Calculated properties

formula & symmetry & case & theory & Sc vacancy formation energy with RPA correction [eV] \\
\hline
Sc2AgSi2 & P4/mbm & neutral Sc vacancy & r2SCAN with the RPA's correction & 3.65 \\